Calculated properties

wurtzite Al0.83Sc0.17N doped with 8.33% In on the cation sites, fully relaxed, one Al36Sc8In4N48 SQS, lowest unconstrained polarization switching pathway found for 48 f.u. by r2SCAN+rVV10 (remark: not checked against measurements) → energy barrier for polarization reversal 80.3 meV per formula unit
a-InGaZnO4 (low density, 5.53 g/cc), O atom (bonded to 1 In, 1 Ga and 2 Zn; 3.91 Å from the defect) at an O vacancy (charge +2; the missing O was bonded to 3 Ga and 1 Zn; nearest metals Ga at 2.1 Å, Zn at 2.3 Å, Ga at 2.4 Å, Ga at 2.4 Å and Ga at 3.1 Å) by DFT (r2SCAN) (remark: such values missed their lab check; a learned potential made the glass) → oxygen-17 quadrupolar coupling C_Q -1.97 MHz, electric-field-gradient (EFG) asymmetry η 0.76
non-crystalline In–Ga–Zn oxide with [In]:[Ga]:[Zn] = 3:2:1, O atom (bonded to 3 In; to 4 In without the defect; 2.36 Å from the defect) at an O vacancy holding two H (charge +2; as one H on metal and a hydroxyl; the missing O was bonded to 2 In and 1 Zn; nearest metals In at 1.9 Å, Zn at 2.3 Å, In at 2.6 Å, Ga at 2.9 Å and Ga at 3.3 Å) by DFT (r2SCAN) (remark: such values missed their lab check; a learned potential made the glass) → oxygen-17 quadrupolar coupling C_Q 4.42 MHz, electric-field-gradient (EFG) asymmetry η 0.10
the gas-phase dissociative ionization e⁻ + SiCl2(PH3) → SiCl(PH3)⁺ + Cl + 2 e⁻ by ωB97M-V//ωB97X-D3(BJ) (remark: not checked against measurements) → 0 K thermochemical limit for the reaction 10.70 eV
Si-terminated (112) slab of tetragonal MoSi2 with Br substituted at one Si site 2.5 Å below the surface by rev-vdW-DF2 (remark: this method missed its lab check on pure metals) → substitution energy of Br for Si (Br referenced to gas-phase HBr minus ½ H2, Si to solid Si) 3.33 eV, segregation energy E_seg with respect to the same type of site at a depth of 4.4 Å (negative if this site is favoured) -0.16 eV
P42/nmc-phase HfO2 whose cation sites are 6.25% Ta and whose anion sites are 3.12% N, zero stress, one Hf30Ta2O62N2 special quasirandom structure (SQS) by DFT (LDA) (remark: the same calculation in r2SCAN+rVV10 missed its lab check; the tetragonal cell is distorted, and is tetragonal only on average) → ε_r^S (static, mean) 39.7, smallest principal value of ε_r^S (static) 19.4, intermediate principal component of the static permittivity tensor (clamped) 41.0, largest principal static dielectric constant at fixed strain 58.7
dipolar dissociation (DD) channel e⁻ + SnF2Br2 → F⁻ + [SnFBr2]⁺ + e⁻ (gas phase) by CCSD(T)//ωB97X-D3(BJ) (remark: not checked against measurements) → 0 K thermochemical limit for the reaction 9.97 eV
fluorinated bixbyite In2O3(111), with 3.4 F per nm², reaction In(C2H5)2* + F* + C2H6(g) → In(C2H5)3* + HF(g) at a top In atom (originally bonded to 3 O and 3 F), 1.78 nm² cell by RPBE//r2SCAN+rVV10 (remark: not checked against measurements; a state may be metastable) → ΔE_uptake of the ligand 2.92 eV
CH3-covered W(110), 1.14 nm² surface supercell by optB88-vdW//rev-vdW-DF2 → E_ads per adsorbate at 12.3 nm⁻² (average, negative = bound) -1.63 eV
wurtzite AlN, N antisite on the Al site, charge -2, spin 1, about Cs symmetry, nucleus: Al with 4 N at 1.88 to 1.90 Å, 5.41 Å from the atom with the most spin, mean of 2 alike by hybrid DFT (HSE06) (remark: rough, as it's sensitive to the k-mesh; the isotropic part lacks core polarization) → ²⁷Al Fermi contact coupling A_iso 3.28 MHz, axial part b of the aluminum-27 hyperfine interaction (A∥ = A_iso + 2b) 0.21 MHz
bare TiN(100) surface relative to an amorphous Si3N4 surface with NH2 and NH densities of 4.3 and 4.3 nm⁻², initial uptake of bis(ethylcyclopentadienyl)ruthenium after the inhibitor 3-hexyne (100 Pa; a layer with a one-molecule gap in each cell wherever it stays), precursor supplied at 10 Pa by transition-state theory on optB88-vdW//r2SCAN+rVV10 (no better than guessing on published processes) (remark: r2SCAN+rVV10 missed its lab check on sticking probabilities; first steps on ideal surfaces, not a film's selectivity; one patch of a glass that a learned potential made; the slab has a lower form; this approach missed its lab check on selectivity; uptake on Si3N4 is rough; uptake on TiN(100) is rough) → log10 of the uptake rate ratio, TiN(100) versus Si3N4, 150 °C 8.7, log10 of the uptake rate ratio, TiN(100) versus Si3N4, 250 °C 7.1, log10 of the uptake rate ratio, TiN(100) versus Si3N4, 350 °C 6.1
c-Si, Co on a lattice site, lowest-energy configuration for each charge state by hybrid DFT (HSE06) → elastic dipole P at charge -2, Fermi level at the valence band maximum, with P_ij = P δ_ij (positive for expansion of the host) -0.1 eV
TaCl5 on the (001) face of fluorinated monoclinic HfO2 with 7.6 bridging F/nm², 0.95 intact molecules per nm² by r2SCAN+rVV10 (remark: one of several forms of this termination; the surface is metastable, as it has a lower form) → slab deformation energy 1.57 eV, deformation energy of the adsorbate 2.67 eV, interaction energy between the deformed adsorbate and the deformed surface -6.10 eV, adsorption energy contribution from nonlocal vdW correlation -0.66 eV, change in zero-point energy upon adsorption 0.03 eV, maximum harmonic frequency of the adsorbate 402 1/cm
Ru [P63/mmc], free-standing 1.22 nm thick (11-20) film, 9 atomic layers, 300 K, current along [1-100] by RPBE on rescaled r2SCAN geometries (remark: not checked against measurements; functionals differ widely on its moments) → ballistic conductance normalised to width 11.9 G₀/nm, ballistic conductance per unit area 0.749 ×10¹⁵ S/m², Sharvin conductance per unit area relative to the bulk value 0.542, electrical conductivity normalized to the bulk value for the same constant relaxation time 0.222, ratio of majority-spin to total ballistic conductance 50 %
amorphous InZnO_x (In/Zn = 1/3), O atom (of those within 4 Å) whose 1s level changes most at interstitial H (charge -1) by HSE06 ΔSCF on r2SCAN geometries (remark: not checked against measurements; a learned potential made the glass; some sites include a lasting rearrangement of the glass; most sites probably have a lower form) → site-to-site variation (1σ) in the O 1s core-level shift across 16 sites 0.41 eV
clean C54 TiSi2(001) surface, O atom (bonded to 2 Si and Ti of the surface) of reacted NO (split into N (on Si and Ti) and O (on Si and Ti)), coverage = 0.64/nm2 by RPBE ΔSCF on r2SCAN+rVV10 geometries (remark: not checked against measurements; the thin slab distorts; the surface is metastable, as it has a lower form; other products may be lower) → O 1s binding energy shift relative to O bonded to 2 H in gas-phase H2O, with the work function of the adsorbate-free surface added -4.83 eV